We ran r2SCAN on r2SCAN+rVV10 geometries on a surface Mo atom (bonded to 2 O and 10 Mo, and to O of the adsorbate; 1.1 Å below the adsorbate-free surface's top heavy atom) beside intact adsorbed CO2 on Mo(110)-(2×1) with 0.5 ML of O in threefold hollow sites (coverage 0.89 per nm²) and found that its Q_Bader of Mo (ground state) is 0.83 e and its final-state Bader charge of Mo, including the core-hole charge is 0.37 e.